Computed values

In5CuNi6 [P-6m2], substitutional palladium on the nickel site, on 1 of 18 sublattice sites by DFT-PBEsol => density of electronic states g(E) within roughly 0.4 eV on either side of the Fermi level 0.566 states/eV per atom
Ag4Sr2SbAs3 [P-4m2], neutral strontium monovacancy, 30-atom supercell by WC => density of electronic states g(E) within roughly 0.4 eV on either side of the Fermi level 0.328 states/eV per atom
MoSi2-type AlAu2 [I4/mmm], substitutional gallium on the aluminum site, on 1 of 16 sublattice sites by AM05 => density of electronic states g(E) within roughly 0.4 eV on either side of the Fermi level 0.241 states/eV per atom
Ta2WMoSe8 [P-6m2], neutral Ta vacancy, 36-atom cell by r²SCAN-L => density of electronic states g(E) within roughly 0.4 eV on either side of the Fermi level 0.360 states/eV per atom
Hf3CSb [Cmcm], Cl substituting for C, 1 in 6 by rMS-RPBEl => density of electronic states g(E) within roughly 0.4 eV on either side of the Fermi level 0.396 states/eV per atom
Ge14Sb2Se19 [P1], middle pair by rVV10 => density of electronic states g(E) within roughly 0.4 eV on either side of the Fermi level 0.449 states/eV per atom
Cu2Y2Te [P-6m2] by HISS => density of electronic states g(E) within roughly 0.4 eV on either side of the Fermi level 0.454 states/eV per atom
Cu2NiPt [I4/mmm], substitutional rhodium on the nickel site, on 1 of 8 sublattice sites by AM05 => density of electronic states g(E) within roughly 0.4 eV on either side of the Fermi level 1.379 states/eV per atom, degree of spin polarisation around E_F -13.09 %, net magnetic moment of the simulation cell (spin only) 2.414 μB, largest local spin magnetic moment μ_spin 0.242 μB
Mo3Zn2O8 [P63mc], substitutional tantalum on the molybdenum site, on 1 of 6 sublattice sites by DFT-r2SCAN (remark: doubtful: this method may have relaxed the cell to another structure than the given one) => density of electronic states g(E) within roughly 0.4 eV on either side of the Fermi level 0.159 states/eV per atom
TiHf2S2Se4 [P-3m1], substitutional niobium on the hafnium site, on 1 of 8 sublattice sites by DFT (LDA) => density of electronic states g(E) within roughly 0.4 eV on either side of the Fermi level 0.371 states/eV per atom
orthorhombic platinum silicide [Pnma] by DFT-PBEsol => density of electronic states g(E) within roughly 0.4 eV on either side of the Fermi level 0.239 states/eV per atom, Voigt–Reuss–Hill shear modulus 75.70 GPa, Young's modulus (Voigt–Reuss–Hill average) 201.2 GPa, polycrystalline Poisson's ratio ν (Hill average) 0.329, v_L (polycrystal) 4.882 km/s, speed of sound (shear waves, polycrystal) 2.467 km/s
Ir3Ba2O8 [C2/m], neutral iridium self-interstitial, 26-atom supercell by DFT-HSE06 (remark: doubtful: the average over energy may be far from the value at the Fermi level itself, and can even change the other way) => density of electronic states g(E) within roughly 0.4 eV on either side of the Fermi level 0.232 states/eV per atom
In3Y10Te3 [P-62m], substitutional selenium on the tellurium site, on 1 of 6 sublattice sites by DFT-PBEsol => density of electronic states g(E) within roughly 0.4 eV on either side of the Fermi level 0.798 states/eV per atom
PtSnSSe3 [P3m1], neutral interstitial hydrogen atom, 24-atom supercell by optB88-vdW => density of electronic states g(E) within roughly 0.4 eV on either side of the Fermi level 0.262 states/eV per atom
AgNbS3 [Cmcm] by DFT-PBEsol => density of electronic states g(E) within roughly 0.4 eV on either side of the Fermi level 0.115 states/eV per atom
C15 TiCo2 [Fd-3m], Be substituting for Co, 25% Be by MS-PBEl => density of electronic states g(E) within roughly 0.4 eV on either side of the Fermi level 0.925 states/eV per atom
WGe2 [I4/mmm], Au substituting for W, 1 in 9 by DFT (LDA) => density of electronic states g(E) within roughly 0.4 eV on either side of the Fermi level 0.265 states/eV per atom
Ni3FeMn4Ge4 [Imm2] by DFT-HSE06 => density of electronic states g(E) within roughly 0.4 eV on either side of the Fermi level 0.232 states/eV per atom, degree of spin polarisation around E_F -10.77 %, largest local spin magnetic moment μ_spin 3.892 μB
SnCd3Se4 [P4/mmm] by r²SCAN+rVV10 => density of electronic states g(E) within roughly 0.4 eV on either side of the Fermi level 0.137 states/eV per atom
trigonal Ga3Pu, substitutional tin on the gallium site (site 2 of 2), on 1 of 24 sublattice sites by DFT (LDA) => density of electronic states g(E) within roughly 0.4 eV on either side of the Fermi level 1.304 states/eV per atom, net magnetic moment of the simulation cell (spin only) 0.055 μB, largest local spin magnetic moment μ_spin 4.840 μB
Sn2Ni2ScLa [P-3m1], substitutional arsenic on the tin site, with 12.5% arsenic by DFT-r2SCAN => density of electronic states g(E) within roughly 0.4 eV on either side of the Fermi level 0.497 states/eV per atom
plutonium dihydride [Fm-3m], substitutional zirconium on the plutonium site, on 1 of 8 sublattice sites by DFT-HSE06 (remark: not the ground state) => density of electronic states g(E) within roughly 0.4 eV on either side of the Fermi level 0.179 states/eV per atom, degree of spin polarisation around E_F 37.61 %, net magnetic moment of the simulation cell (spin only) 36.74 μB, largest local spin magnetic moment μ_spin 4.479 μB
Cu13Au3 [Amm2] by DFT-PBEsol => density of electronic states g(E) within roughly 0.4 eV on either side of the Fermi level 0.295 states/eV per atom
NiV3Ta2 [R-3m], substitutional molybdenum on the tantalum site, on 1 of 8 sublattice sites by DFT-HSE06 => density of electronic states g(E) within roughly 0.4 eV on either side of the Fermi level 0.790 states/eV per atom